| Crystal | Theory | Remark | Segregation energy referenced to the identical defect in bulk RuAl (negative values favor segregation) [eV] |
|---|---|---|---|
| diffusion of the pair of substitutional Ti and a vacancy on Ru sites along the Σ5 (310)[001] symmetric tilt grain boundary in CsCl-type RuAl | RPBE | not checked against measurements; not relaxed in its magnetic state | -1.86 |